bare CoSi2(111), ending in a Si-Co-Si trilayer, surface Co atom (bonded to 7 Si, and to Cl and Mo of the adsorbate; 0.4 Å below the adsorbate-free surface's top heavy atom) beside reacted MoCl5 (split into Cl3Mo (on Co and Si), Cl (on Co and Si) and Cl (on Si)), coverage 0.91 per nm² | PBEsol ΔSCF on r²SCAN+rVV10 geometries (remark: its lab check passed, but had no case like this; its calibration, in a metal, may not carry over; other products may be lower) | E_B(Co 2p3/2) (E_F = 0, calibrated to one experimental line): 778.45 eV
amorphous InGaZnO4 of low density (4.75 g/cm³), O atom (bonded to 2 In and 1 Zn; 2.67 Å from the defect) at interstitial H (charge -1; as a hydroxyl; nearest metals Zn at 2.6 Å, In at 2.7 Å, Ga at 2.7 Å, Zn at 2.8 Å and Ga at 2.9 Å) | LAK on r²SCAN geometries (remark: such values missed their lab check; a learned potential made the glass; metals trap two of the electrons, and in HSE06 such forms are almost never as stable as charge +1; includes a lasting rearrangement of the glass) | nuclear quadrupole coupling constant C_Q of ¹⁷O: 4.71 MHz
gas-phase reaction Mg(dmamp)2 → Mg(dmamp) + dmamp, dmamp: 1-dimethylamino-2-methyl-2-propoxo | ωB97M(2)//PBE0-D3(BJ) (remark: not checked against measurements) | bond dissociation enthalpy (BDE) at 298 K: 487.4 kJ/mol
gas-phase reaction MnCp2 + H2O → MnCp(OH) + CpH | ωB97M-V//PBE0-D3(BJ) (remark: not checked against measurements; the saddle lies below the separated products; a ground state's spin is unsure; the barrier from the reactants' complex may be much higher) | apparent enthalpy barrier of the single step at 298 K, relative to infinitely separated reactants: 35.7 kJ/mol | one-step Gibbs free energy barrier at 298 K and 1 bar relative to the separated reactants: 83 kJ/mol | one-step Gibbs free energy barrier at 500 K and 1 bar relative to the separated reactants: 115 kJ/mol | one-step Gibbs free energy barrier at 700 K and 1 bar relative to the separated reactants: 146 kJ/mol
reaction Mo((CH3)3CN)2(N(CH3)2)(NH2)* → Mo((CH3)3CN)2(N(CH3)2)(NH)* + H* on Mo/N-terminated β-Mo2N(001) | RPBE//rev-vdW-DF2 (remark: the program warned about an electronic state) | intrinsic activation energy of the surface step, from the adsorbed reactant: 1.52 eV
the aqueous cleavage of the Si-Si bond of SiH-Si across the dimer of a nine-atom cage cut from Si(100) and capped with H (a cluster model of silicon) by F⁻, 3 further explicit waters, etchant at 1 mol/L, associative path | LC-ωPBE-D3(BJ)/SMD//B3LYP-D4 (remark: this method missed its lab check; the change with temperature is unreliable) | log10 of the per-bond transition state theory rate in s⁻¹ at 80 °C in 1 M etchant: -3.8
one Sb atom on free-standing monolayer 1H-MoS2 with two neighbouring empty S columns, at the transition state for passing through | r²SCAN+rVV10 | d_⊥ from the sheet mid-plane: 0.00 Å | Bader charge of Sb: -0.25 e | Hirshfeld-partitioned spin magnetization on Sb: 0.02 Bohr magnetons | total magnetic moment: 1 Bohr magnetons | r_min(Sb–Mo): 2.49 Å | ΔE_def(sheet): 4.01 eV
Cu2O(100) surface bearing 5.6 bridging OH groups per nm², representing the native oxide of copper, tetrakis(dimethylamido)hafnium adsorbed on a full inhibitor layer of aniline (bound by aniline + OH* → C6H6N* + H2O; 4.2 per nm²), surface cell area 1.43 nm² | HSE06-D3(BJ)//r²SCAN+rVV10 (remark: not checked against measurements) | adsorption energy of the intact molecule, negative when bound: -0.75 eV
F_Si in CoSi(100) (Co/Si-terminated, site depth 3.0 Å), F shifts off the site during geometry optimization | RPBE on rescaled rev-vdW-DF2 geometries (remark: the same calculation in rev-vdW-DF2 missed its lab check on pure metals) | E_seg (vs. equivalent site 4.4 Å deep, negative when this site is preferred): -0.27 eV
FeB-type HfSi in Pnma, r2SCAN-optimized geometry with lattice parameters b < c < a | r²SCAN + Boltzmann transport with a constant mean free path (remark: this method missed its lab check) | ordinary low-field Hall coefficient R_H for B ∥ a at 295 K (negative for electrons): -7.70 ×10⁻¹⁰ m³/C | ordinary low-field Hall coefficient R_H for B ∥ b at 295 K (negative for electrons): -21.6 ×10⁻¹⁰ m³/C | ordinary weak-field Hall coefficient at 295 K with the field along the c axis (negative for electron-like carriers): -2.15 ×10⁻¹⁰ m³/C | 295 K ordinary Hall coeff. (low field, avg. over directions, − for electrons, + for holes): -10.5 ×10⁻¹⁰ m³/C
hydroxylated α-Al2O3(0001) surface with 15.3 bridging OH groups per nm², band of the Mo-O stretch of O bonded to Al and Mo (one mode per cell) at the reacting site before the step O-H* + O-MoF5* → (O)2MoF4* + HF (earlier: MoF6 binds at O-H and loses F as HF), 1.4 nm² surface cell | rev-vdW-DF2 | bond length averaged over the stretching bonds: 1.772 Å
single H2O inserted into amorphous In-Ga-Zn oxide (3:1:1 cation ratio) as an intact molecule or an OH pair, at a site beside a void where it rests at charge 0 as two hydroxyls, with O bonded to In at 2.15 Å, In at 2.18 Å, Zn at 2.24 Å, and O bonded to In at 2.12 Å, In at 2.29 Å, Fermi level at the conduction band minimum, against water vapour | DD-PBE0 (remark: a learned potential made the glass; not checked against measurements, and a related check on crystals missed; without dispersion; one site in one model) | formation energy in charge state 0: -1.17 eV
the reaction MoOBr* → MoBr* + O* on Mo(110) | rev-vdW-DF2 (remark: this method puts whole depositions too far uphill) | energy change of the surface reaction, each species adsorbed on its own: -0.04 eV
single Ir adatom at a B-type step on Ir(111) with Bi in every other edge site | PBEsol (remark: the same calculation in r2SCAN+rVV10 missed its lab check on barriers; the adatom is metastable, as it's lower once it enters or rearranges the surface; it may sink or react before it hops; the added element's arrangement is assumed) | activation energy for adatom hopping on the upper terrace: 0.312 eV | barrier to adatom hopping along the ascending step edge, on the lower terrace side: 1.214 eV | E_a for step descent by hopping (initial state at the upper step edge): 1.586 eV | Ehrlich–Schwoebel barrier for hopping (step-descent saddle energy minus terrace saddle energy): 1.163 eV | energy barrier for an adatom at the upper step edge to descend by exchange with a step-edge atom: 0.575 eV | ΔE_ES for the exchange mechanism, E_TS(descent) − E_TS(terrace): 0.152 eV
loss of SH from Si(SH)3 to give Si(SH)2 in the gas phase | CCSD(T)//ωB97X-D3(BJ) (remark: not checked against measurements) | bond dissociation energy (BDE) at 0 K: 1.88 eV
C in Fd-3m, substitutional Re (Re(C)), lowest-energy configuration for each charge state | r2SCAN | isotropic elastic dipole in charge state +1 with the Fermi level at the VBM (positive for lattice expansion): 41.6 eV
α-cristobalite SiO2(101) with 4.9 single silanols per nm², after replacing 0.6 OH per nm² by Cl, 1.63 nm² cell | r²SCAN+rVV10 | modification-induced vacuum level shift, measured against the potential deep inside the slab: 0.08 eV
[In(OH)4(H2O)]⁻ anion in water, trig. bipyramidal, 2S + 1 = 1 | ωB97M-V/SMD//B3LYP-D4 with 12 explicit outer waters | average summed intrinsic atomic orbital charge of the outer-sphere waters: -0.43 e
aluminum-doped 3C-SiC (F-43m) with [Al_C] = 4.5×10²⁰ cm⁻³ (0.926% of that sublattice), periodically doped with neutral impurities, r2SCAN cell parameters from before doping, excluding SOC | r2SCAN (remark: not checked against measurements) | ΔE_V on doping (host-core aligned): -0.068 eV | retained spectral weight at the valence band maximum (VBM): 87 % | Al character of the VBM: 0.4 % | E_v(minority spin) − E_v(majority spin): 0.007 eV | doping-induced conduction band edge shift (aligned at the host cores): 0.010 eV | spectral weight P_Km(k) of the conduction band edge state: 98 %
AlN, substitutional Sb on the Al site (Sb(Al)), charge state +2, free-carrier scattering neglected, defect concentration 1 × 10²⁰ cm⁻³, directionally averaged | HSE06 (partly with r²SCAN force constants) + T-matrix and Boltzmann transport (remark: the same calculation in r2SCAN missed its lab check on dopants that give free carriers; the defect's scattering is probably a little low) | lattice thermal conductivity κ_L at 200 K: 173 W/m·K | lattice thermal conductivity κ_L at 400 K: 102 W/m·K | lattice thermal conductivity κ_L at 600 K: 74.5 W/m·K
amorphous Ru65C35, melt-quenched | PBEsol (remark: some light atoms bonded to each other; not fully relaxed; a learned potential made the glass) | total DOS per atom at the Fermi energy: 0.76 states/(eV atom)
gas-phase bond cleavage in MoO2Cl⁻ yielding MoOCl + O⁻ | ωB97M-V//ωB97X-D3(BJ) (remark: not checked against measurements; unsure, as CCSD(T) disagrees; a ground state's spin is unsure) | ΔE_diss(0 K): 7.15 eV
isolated slab with 8 metal-atom layers built from bulk ferroelectric Pca21 Hf0.5Zr0.5O2 in the (011) orientation, polar axis c, Hf and Zr in alternate planes, with 1 × (O replaced by NH) on each face per 37 Å² cell, faces named by its polarization as cut | r²SCAN+rVV10 (remark: not checked against measurements; the film left that phase as it relaxed, and what it became depends on the search) | surface excess stress per side of the slab, parallel to the 5.25 Å cell axis (negative if compressive): -4.79 N/m | surface excess stress per side of the slab, at right angles to the 5.25 Å cell axis (negative if compressive): 9.28 N/m | magnitude of the excess shear force per unit length per face along the 5.25 Å cell edge: 0.16 N/m
isolated neutral Mo–W atom pair, lowest electronic state found, relative to the separated-atom limit | scalar-relativistic LDA (remark: not checked against measurements; lacks spin-orbit coupling, which matters here) | V(r = 1.8 Å): -5.967 eV | V(r = 2 Å): -6.653 eV
R-type MoSe2 homobilayer with AbA BcB stacking, P = 4 GPa along the layer normal, ABC notation starting at the bottom, uppercase for anion sites | rev-vdW-DF2 with spin-orbit coupling (remark: not checked against measurements) | VBM at Γ relative to the vacuum level above: -5.086 eV | fraction of the VBM state localized on layer 1 from the bottom: 46 % | fraction of the VBM state localized on layer 2 from the bottom: 54 % | E_C − E_vac,top at 0.56 of the Γ→K path: -4.234 eV | fraction of the CBM state localized on layer 1 from the bottom: 63 % | fraction of the CBM state localized on layer 2 from the bottom: 37 %
gaseous SbOBr, name: bromooxoantimony | CCSD(T)//ωB97X-D3(BJ) (remark: not checked against measurements) | vertical ionization potential: 10.19 eV | ionization energy (adiabatic): 9.92 eV | E(neutral) − E(anion) with both at the neutral equilibrium geometry: 1.65 eV | EA_ad: 1.94 eV | vertical detachment energy of the anion: 1.99 eV
non-crystalline In–Ga–Zn oxide with [In]:[Ga]:[Zn] = 1:2:1, O atom (bonded to 1 In, 2 Ga and 1 Zn at 1.85 to 2.44 Å), defect-free quenched configuration #2 | r²SCAN with semicore states (remark: such values missed their lab check; a learned potential made the glass) | nuclear quadrupole coupling constant C_Q of ¹⁷O: -3.32 MHz
dimer-reconstructed (100) face of Si0.5Ge0.5 with OH bound to each dimer's silicon atom and H to its germanium partner, alternating sides along the row, etch step (*Ge)2(*GeH)Si(OH) + HCl(g) → (*Ge)2(*GeH)SiCl + H2O(g) (HCl replacing OH), Si site with initial bond lengths Si-O 1.66 Å and Si-Ge 2.39, 2.39, 2.46 Å, breaking the 1.66 Å bond, 1.22 nm² cell | r²SCAN+rVV10 (remark: this method missed its lab check on barriers; one random arrangement of the alloy) | activation barrier relative to the adsorbed reactants: 0.78 eV | transition-state energy relative to the separated reactants: 0.32 eV | reverse barrier from the adsorbed products: 0.97 eV
monoclinic (P21/c) Hf0.5Zr0.5O2 with Al on 6.25% of the cation sites, Y on 6.25% of the cation sites and compensating vacancies on 3.12% of the O sites, stress-free, one quasi-random Hf14Zr14Al2Y2O62 cell | r²SCAN+rVV10 | effective coordination number of Al: 5.2 | mean bond length at Al sites: 1.913 Å | effective coordination number of Hf: 6.5 | mean bond length at Hf sites: 2.120 Å | effective coordination number of Zr: 6.5 | mean bond length at Zr sites: 2.129 Å
adatom-reconstructed clean Si(111)-2×2, reaction Ge2H6(g) → GeH3* + GeH3* (dissociative adsorption; GeH3 goes to the Si rest atom and GeH3 to the Si adatom) at an adatom and the nearest rest atom (bare Si and bare Si), 1.54 nm² supercell | transition-state theory on HSE06-D3(BJ)//r²SCAN+rVV10 (remark: r2SCAN+rVV10 missed its lab check on barriers) | log₁₀ of the rate of crossing the barrier from the gas, per free site, in s⁻¹, at p = 1 Torr and T = 400 °C: 1.8 | log₁₀ of the rate of crossing the barrier from the gas, per free site, in s⁻¹, at p = 1 Torr and T = 600 °C: 1.9 | log₁₀ of the rate of crossing the barrier from the gas, per free site, in s⁻¹, at p = 1 Torr and T = 800 °C: 2.0 | log₁₀ of the rate of crossing the barrier from the gas, per free site, in s⁻¹, at p = 1 Torr and T = 1000 °C: 2.1 | log10 of the surface reaction rate constant in s⁻¹, starting from the adsorbed state, at 400 °C: 8.1 | log10 of the surface reaction rate constant in s⁻¹, starting from the adsorbed state, at 600 °C: 9.0
HfF4 surface with (100) orientation, reaction Hf* + 4 F* + 2 CH4(g) → Hf vacancy + HfF2(CH3)2(g) + 2 HF(g) at a top Hf atom (originally bonded to 6 F), 1.52 nm² supercell | HSE06-D3(BJ)//r²SCAN+rVV10 (remark: r2SCAN+rVV10 missed its lab check on which materials etch) | total reaction energy per atom removed: 7.67 eV
chlorine solute at the Σ11[1-10](332) symmetrical tilt grain boundary in face-centered cubic copper, solute on the Cu site 0.6 Å away from the interface plane, boundary area of 1.20 nm² per solute atom | r2SCAN (remark: this method missed its lab check) | ΔE_seg (bulk Cu substitutional reference, negative = exothermic segregation): -0.64 eV